formula & space group & system & functional & workfunction [eV] \\
\hline
TiRuRhZn & - & (110) film, about 8 Å thick, with Pd for the outermost Rh & GGA-PBEsol & 4.57 \\
Ca3Mg4 & P63/m & (0001) surface, 8.2 Å film & HSE & 3.33 \\
MgHf2Ir3 & P4/mmm & (101) surface, 6.0 Å film & LDA & 3.61 \\
AlAuScZn & - & (110) film, ~9 Å thick & HISS+SOC & 4.22 \\
CaMg3Zn & P2_1/m & (010) surface plane, t_film = 8.5 Å & GGA-PBEsol & 3.39 \\
Al2FePd & P4/mmm & (110) surface plane, t_film = 4.1 Å & r²SCAN & 4.54 \\
N2Zr3 & R3m & (11-20) surface plane, t_film = 4.8 Å & HISS & 3.18 \\
NiTi4Zn & P4/mmm & (110) surface plane, t_film = 4.2 Å & r2SCAN+rVV10 & 4.12 \\
CaScSe2 & P4/nmm & (100) surface plane, t_film = 9.9 Å & r2SCAN+rVV10 & 2.77 \\
Cu2S5Sb2 & C2/m & sheet, 1-layer-thick film & rVV10 & 5.96 \\
AsClCu2 & P3m1 & (11-20) surface plane, t_film = 8.3 Å & r²SCAN & 5.46 \\
CoPtW & Imm2 & (010) surface plane, t_film = 9.2 Å & LDA & 5.13 \\
BrCrSe & Pmmn & sheet, 2-layer & TASK & 6.51 \\
C4HfNZr4 & I4/mmm & (001) surface plane, t_film = 11.6 Å & r2SCAN+D3(BJ)+SOC & 3.54 \\
Pb2SSnTe2 & P-3m1 & (11-20) surface plane, t_film = 6.6 Å & SG4 & 4.09 \\
La2AgSn2 & - & (100) film, about 8 Å thick (on the ordered crystal's own axes) & GGA-PBEsol & 2.94 \\